DFT results

Compound  Space group  Method  Bulk modulus [GPa]
ZnFeGeO<sub>4</sub>  P4<sub>1</sub>22  r2SCAN+U  181
Er<sub>4</sub>Rh<sub>7</sub>Ge<sub>6</sub>  Im-3m  r²SCAN  152
Mg3Ni2Ga  Fd-3m  r²SCAN  87
BiNiSc<sub>2</sub>O<sub>6</sub>  R3  r2SCAN+U  159
Mg2IrAg  Fm-3m  r²SCAN  110
Ca<sub>2</sub>Fe<sub>2</sub>O<sub>5</sub>  Ima2  r2SCAN+U  137
TaW<sub>2</sub>Se<sub>4</sub>S<sub>2</sub>  R3m  r2SCAN+rVV10  54
Au3Sb2  R-3m  r²SCAN  98